Computed values

compound  system  method  remark  result
Si(100) (2×1) reconstructed surface with every dimer atom capped by one Cl  reaction Cl* + Hf(MeCp)2Me(OMe) → Me* + Hf(MeCp)2Cl(OMe) (Hf(MeCp)2Me(OMe) = methoxo(methyl)bis(methylcyclopentadienyl)hafnium), slab cell with a surface area of 1.18 nm²  optB88-vdW//r2SCAN+rVV10  not checked against measurements  reaction energy (from the separated reactants to the adsorbed products) -1.96 eV; reaction energy (from the separated reactants to the separated products) -1.25 eV; desorption energy of the gaseous product 0.71 eV
Si₀.₅Ge₀.₅(100) with Si-OH and Ge-H on every dimer, zigzagging between the two sides of the row  reaction O-H* + RuO4 → O-RuO3(OH)*, slab cell with a surface area of 1.22 nm²  optB88-vdW//r2SCAN+rVV10  not checked against measurements; one random arrangement of the alloy  reaction energy (from the separated reactants to the adsorbed products) -0.85 eV
bare Cu(111)  reaction [C6H6N]* + TiBr4 → Br* + [C6H6N]TiBr3 at a full inhibitor layer of aniline (bound by aniline → C6H6N* + ½ H2; 5.4 per nm²), less one molecule per cell,, 1.48 nm² cell  rev-vdW-DF2//r2SCAN+rVV10  not checked against measurements  reaction energy (from the separated reactants to the separated products) -0.72 eV
amorphous HfO₂ surface bearing 6.7 OH groups per nm²  reaction SiCl4 → SiCl3* + Cl*, slab cell with a surface area of 1.19 nm²  optB88-vdW//r2SCAN+rVV10  not checked against measurements; one patch of a glass that a learned potential made  reaction energy (from the separated reactants to the adsorbed products) -1.13 eV
bare W(110) slab  reaction WF6 → WF5* + F* at a full inhibitor layer of aniline (bound by aniline → C6H6N* + ½ H2; 2.7 per nm²), slab cell with a surface area of 1.48 nm²  optB88-vdW//r2SCAN+rVV10  not checked against measurements; the inhibitors move aside, over an unknown barrier  reaction energy (from the separated reactants to the adsorbed products) -0.90 eV
bare Ru(0001)  reaction C11H19O2* + H2 → Hthd + H* at a full inhibitor layer of 2,2,6,6-tetramethyl-3,5-heptanedione (enol) (bound by Hthd → C11H19O2* + ½ H2; 1.9 per nm²), 1.57 nm² cell  RPBE//r2SCAN+rVV10  r2SCAN+rVV10 missed its lab check on layers' densities and losses  reaction energy (from the separated reactants to the adsorbed products) -0.07 eV; reaction energy (from the separated reactants to the separated products) -3.13 eV; reaction energy (from the separated reactants to the separated products, with the surface annealed) -3.34 eV; desorption energy of the gaseous product -3.06 eV
amorphous Si3N4 with 4.3 NH2 and 4.3 NH per nm²  reaction N-H* + HfCl4 → N-HfCl3* + HCl at a full inhibitor layer of (3-aminopropyl)triethoxysilane (bound by APTES → SiC9H22NO3* + H*; 1.7 per nm²), less one molecule per cell,, 1.16 nm² cell  r2SCAN+rVV10  not checked against measurements; its edge-sharing tetrahedra may be unusually reactive; one patch of a glass that a learned potential made; the slab has a lower form  reaction energy (from the separated reactants to the adsorbed products) -1.64 eV
α-cristobalite SiO2(101) with 4.9 Cl per nm²  reaction Cl* + MoOCl4 → MoOCl5* (bound by one of its O in the place of that Cl), 1.63 nm² cell  HSE06-D3(BJ)//r2SCAN+rVV10  not checked against measurements  reaction energy (from the separated reactants to the adsorbed products) -0.11 eV
bare TiN(100)  reaction Ru(tmm)(CO)3 → Ru(tmm)(CO)2* + CO* (Ru(tmm)(CO)3 = tricarbonyl(trimethylenemethane)ruthenium) at a full inhibitor layer of 1,3-dimethylimidazol-2-ylidene (bound by IMe → C5H7N2* + ½ H2; 3.4 per nm²), 1.78 nm² cell  rev-vdW-DF2//r2SCAN+rVV10  not checked against measurements; a product has no bond to the surface, and might desorb; its electronic state is in doubt  reaction energy (from the separated reactants to the adsorbed products) 0.03 eV
amorphous Al2O3 with 7.2 OH per nm²  reaction O-H* + MoCl5 → O-MoCl4* + HCl at a full inhibitor layer of benzoic acid (bound by PhCOOH + OH* → C7H5O2* + H2O; 4.5 per nm²), less one molecule per cell,, 1.11 nm² cell  HSE06-D3(BJ)//r2SCAN+rVV10  not checked against measurements; one patch of a glass that a learned potential made; other bonds change too; the slab has a lower form  reaction energy (from the separated reactants to the adsorbed products) -1.27 eV; reaction energy (from the separated reactants to the separated products) -1.20 eV
wurtzite CoO(0001) with 5.7 bridging OH per nm² (a model of cobalt's native oxide), carrying the product of Ru(tmm)(CO)3 → C7H5O3Ru* + H* (by C-H scission, and then H2O leaves to the gas, taking the surface's OH with it)  reaction Ru(CO)3(C4H5)* + H2 → Ru(CO)2(C4H5)(H2)* + CO, slab cell with a surface area of 1.40 nm²  r2SCAN+rVV10  not checked against measurements; the precursor's own reaction is doubtful  reaction energy (from the separated reactants to the adsorbed products) 1.11 eV; reaction energy (from the separated reactants to the separated products) 1.61 eV; desorption energy of the gaseous product 0.50 eV
hydroxylated monoclinic ZrO2(-111), with 4.5 bridging OH per nm²  reaction O-H* + Ru(cymene)(chd) → O-Ru(chd)(cymene·H)* (Ru(cymene)(chd) = (1,3-cyclohexadiene)(p-cymene)ruthenium), 1.33 nm² cell  rev-vdW-DF2//r2SCAN+rVV10  not checked against measurements  reaction energy (from the separated reactants to the adsorbed products) 0.34 eV
amorphous MoO3 with 4.1 OH per nm² (a model of molybdenum's native oxide), carrying the product of O-H* + MoO2(acac)2 → O-MoO2(acac)* + Hacac  reaction MoO2(acac)* + H2 → (MoO2(acac)·H2)* (with its H-H bond parted), slab cell with a surface area of 1.46 nm²  rev-vdW-DF2//r2SCAN+rVV10  not checked against measurements; one patch of a glass that a learned potential made; the precursor's own reaction is doubtful  reaction energy (from the separated reactants to the adsorbed products) -0.11 eV
bare Mo(110) slab  reaction [C12H28NSi]* + MoO2Cl2 → Cl* + [C12H28NSi]MoO2Cl* at a full inhibitor layer of (dimethylamino)dimethyl(octyl)silane (bound by SiMe2(nOct)(NMe2) → SiC12H28N* + ½ H2; 2.6 per nm²), slab cell with a surface area of 1.54 nm²  optB88-vdW//r2SCAN+rVV10  not checked against measurements  reaction energy (from the separated reactants to the adsorbed products) -0.63 eV
bare Co(0001)  reaction MoCl5 → MoCl4* + Cl* at a full inhibitor layer of butanal (bound by butanal → C4H7O* + ½ H2; 6.1 per nm²), 1.47 nm² cell  optB88-vdW//r2SCAN+rVV10  not checked against measurements; a product has no bond to the surface, and might desorb; the inhibitors move aside, over an unknown barrier  reaction energy (from the separated reactants to the adsorbed products) -0.93 eV
bare cubic TaN(100), distorted  reaction Hf(NMe2)4 → C8H23HfN4* + H* (by C-H scission, with the H going to the surface's N; Hf(NMe2)4 = tetrakis(dimethylamido)hafnium), 1.54 nm² cell  rev-vdW-DF2//r2SCAN+rVV10  not checked against measurements; a structure isn't fully relaxed; its electronic state is in doubt; the ideal slab's distortion is peculiar to this cell  reaction energy (from the separated reactants to the adsorbed products) -2.29 eV